{"formula": "BiZr4Y4Sb3", "sg": "Amm2, orthorhombic", "xc": "PET-OMat-S (machine-learned potential)", "bulk modulus [GPa]": 78}
{"formula": "Ga4InP5", "sg": "I-4m2, tetragonal", "xc": "PET-OMat-S (machine-learned potential)", "bulk modulus [GPa]": 72}